DFT results

clean W(110), reaction AlMe3 → AlMe2* + Me* (AlMe3 = trimethylaluminium) at a full inhibitor layer of aniline (bound by aniline → C6H6N* + ½ H2; 2.7 per nm²), less one molecule per cell,, in-plane cell area 1.48 nm², pressure of the gas 10 Pa | transition-state theory on r²SCAN+rVV10 (remark: not checked against measurements; the product can fall back, so it assumes a further step that takes 1 s; with estimated vibrations) | log10 of the net rate per site in s⁻¹, ignoring competing reactions (150 °C): 3.0 | log10 of the net rate per site in s⁻¹, ignoring competing reactions (250 °C): 2.4 | log10 of the net rate per site in s⁻¹, ignoring competing reactions (350 °C): 2.0
non-crystalline HfO2 with 6.7 surface OH groups per square nanometer, reaction O-H* + MoO2Cl2 → O-MoO2Cl* + HCl at a full inhibitor layer of bis(dimethylamino)dimethylsilane (bound by SiMe2(NMe2)2 + H* → SiC4H12N* + C2H7N; 1.7 per nm²), in-plane cell area 1.19 nm², pressure of the gas 10 Pa | transition-state theory on optB88-vdW//r²SCAN+rVV10 (remark: not checked against measurements; a structure isn't fully relaxed; from a constrained structure, not a true saddle; one patch of a glass that a learned potential made; with estimated vibrations) | log10 of the net rate per site in s⁻¹, ignoring competing reactions (250 °C): 4.2 | log10 of the net rate per site in s⁻¹, ignoring competing reactions (400 °C): 4.1 | log10 of the net rate per site in s⁻¹, ignoring competing reactions (550 °C): 4.0
non-crystalline SiO2 with 4.1 surface OH groups per square nanometer, reaction O-H* + Ru(EtCp)(NC4H4) → O-Ru(NC4H4)* + EtCpH (Ru(EtCp)(NC4H4) = (ethylcyclopentadienyl)(pyrrolyl)ruthenium), in-plane cell area 1.45 nm², pressure of the gas 10 Pa | transition-state theory on ωB97M-V//r²SCAN+rVV10 (remark: r2SCAN+rVV10 missed its lab check on sticking probabilities; a lower path may exist; an upper limit; one patch of a glass that a learned potential made; the adsorbed and transition states count from slightly different forms of the surface; the reference surface relaxed to a lower form; the slab has a lower form) | log10 of the net rate per site in s⁻¹, ignoring competing reactions (150 °C): -18.3 | log10 of the net rate per site in s⁻¹, ignoring competing reactions (250 °C): -12.3 | log10 of the net rate per site in s⁻¹, ignoring competing reactions (350 °C): -9.6 | log10 of the net rate per site in s⁻¹, ignoring competing reactions (450 °C): -7.8
bare TiN(100), reaction MoO2Cl2 → MoO2Cl* + Cl* at a full inhibitor layer of 1,2-ethanedithiol (bound by ethanedithiol → C2H5S2* + ½ H2; 3.4 per nm²), less one molecule per cell,, 1.78 nm² cell, gas at 10 Pa | transition-state theory on rev-vdW-DF2//r²SCAN+rVV10 (remark: not checked against measurements; an unconfirmed saddle; other bonds change too; the product can fall back, so it assumes a further step that takes 1 s; the reference layer relaxed to a lower form; with estimated vibrations) | log10 of the net rate per site in s⁻¹, ignoring competing reactions (250 °C): 4.2 | log10 of the net rate per site in s⁻¹, ignoring competing reactions (400 °C): 4.0 | log10 of the net rate per site in s⁻¹, ignoring competing reactions (550 °C): 3.5